Calculated properties

With DFT-r2SCAN, we obtain for CsBeSi3P5 in C2/c a bulk modulus B of 55 GPa.

Calculations on Mg8TiHg7 in P4/mmm with DFT-r2SCAN yield a bulk modulus B of 59 GPa.